DFT results

HSE06-D3(BJ)//r2SCAN+rVV10 gives the etch step (*Ge)2GeF2 + HF(g) → (*Ge)GeF3 + *GeH (HF breaking the Ge-Ge back bond; once the site has reacted with 1 F2) on Ge(111) surface with each topmost Ge atom bonded to one F atom (computational cell spanning 1.25 nm² in the surface plane) (remark: an adsorbed atom starts beneath the surface; its k-points omit Γ, so the gap may be too wide) a calculated electronic gap of the starting thin slab model, counting surface states of 1.84 eV, a highest occupied level of the slab relative to the vacuum level before reaction of -7.87 eV and a slab LUMO energy vs. vacuum before the reaction step of -6.03 eV. HSE06-D3(BJ)//r2SCAN+rVV10 predicts that the etch step H2O2(g) → H2O (near the surface, with no covalent bond to it) + O (on the site's own Si and its neighbour Si), with the surface's Si-Si parted (the first reaction of H2O2 near the Si-O back bond of (*O)(*Si)(*SiH)SiH; O inserted in one of its back bonds) on H/Si(100)-(2×1) with H-Si-Si-H dimers (computational cell spanning 1.18 nm² in the surface plane) (remark: its k-points omit Γ, so the gap may be too wide) has a calculated electronic gap of the starting thin slab model, counting surface states of 2.29 eV, a highest occupied level of the slab relative to the vacuum level before reaction of -5.59 eV, a slab LUMO energy vs. vacuum before the reaction step of -3.31 eV, a calculated E_g of the thin slab at the TS, surface states included of 1.69 eV and a calculated E_g of the thin slab with adsorbed products, surface states included of 2.30 eV. HSE06-D3(BJ)//r2SCAN+rVV10 gives the etch step (*O)SiF3 + FNO(g) → *ONO + SiF4(g) (FNO breaking the last Si-O back bond; once the site has reacted with 1 HF) on amorphous SiO2 with 4.1 F per nm² (at the Si that starts bonded to F at 1.56, F at 1.57, F at 1.57 and O at 1.61 Å, whose 1.61 Å bond breaks, 1.45 nm² cell) (remark: one edge is a state of the slab's back; one patch of a glass that a learned potential made; one site of one small amorphous model; the surface is metastable, as it has a lower form) a calculated electronic gap of the starting thin slab model, counting surface states of 7.62 eV, a highest occupied level of the slab relative to the vacuum level before reaction of -9.85 eV, a slab LUMO energy vs. vacuum before the reaction step of -2.23 eV, a calculated electronic band gap of the thin slab model at the end of the step, including surface states, with any evolved gas removed of 5.06 eV, a highest occupied eigenvalue of the reacted slab, referenced to the vacuum level, with no gas-phase products present of -8.91 eV and an E_LUMO − E_vac of the slab (after the step, any gaseous product desorbed) of -3.86 eV. HSE06-D3(BJ)//r2SCAN+rVV10 gives the etch step (*Ge)2(*SiCl)GeCl + Cl2(g) → (*Ge)2GeCl2 + *SiCl2 (Cl2 breaking the Ge-Si dimer bond) on Si₀.₅Ge₀.₅(100)-(2×1):Cl (one Cl per dimer atom) (Ge site with initial bond lengths Ge–Cl 2.16 Å, Ge–Ge 2.44 and 2.45 Å, Ge–Si 2.47 Å, cleavage of the 2.47 Å bond, 1.22 nm² surface cell) (remark: its k-points omit Γ, so the gap may be too wide; one random arrangement of the alloy) a calculated electronic gap of the starting thin slab model, counting surface states of 1.89 eV, a highest occupied level of the slab relative to the vacuum level before reaction of -6.61 eV, a slab LUMO energy vs. vacuum before the reaction step of -4.71 eV and a calculated E_g of the thin slab with adsorbed products, surface states included of 1.91 eV. HSE06-D3(BJ)//r2SCAN+rVV10 gives the etch step (*N)SiF3 + COF2(g) → *N(COF) + SiF4(g) (COF2 breaking the last Si-N back bond; once the site has reacted with 2 HF) on a-Si₃N₄ (4.3 F nm⁻², 4.3 NH nm⁻²) (Si site, reactant r(Si-F) = 1.57, 1.58, 1.58 Å and r(Si-N) = 1.67 Å, rupture of the 1.67 Å bond, A_cell = 1.16 nm²) (remark: one patch of a glass that a learned potential made; one site of one small amorphous model; the surface is metastable, as it has a lower form) a calculated electronic gap of the starting thin slab model, counting surface states of 5.08 eV, a highest occupied level of the slab relative to the vacuum level before reaction of -6.86 eV, a slab LUMO energy vs. vacuum before the reaction step of -1.79 eV and a calculated E_g of the thin slab at the TS, surface states included of 5.04 eV. HSE06-D3(BJ)//r2SCAN+rVV10 predicts that the etch step *AlF + HCl(g) → *AlF-Cl + H (on 1 N) (HCl splitting its H-Cl bond) on AlN(10-10) with each surface Al terminated by one F and each surface N by one H (computational cell spanning 0.93 nm² in the surface plane) has a calculated electronic gap of the starting thin slab model, counting surface states of 6.05 eV, a highest occupied level of the slab relative to the vacuum level before reaction of -9.18 eV, a slab LUMO energy vs. vacuum before the reaction step of -3.14 eV, a calculated E_g of the thin slab at the TS, surface states included of 6.02 eV and a calculated E_g of the thin slab with adsorbed products, surface states included of 6.03 eV.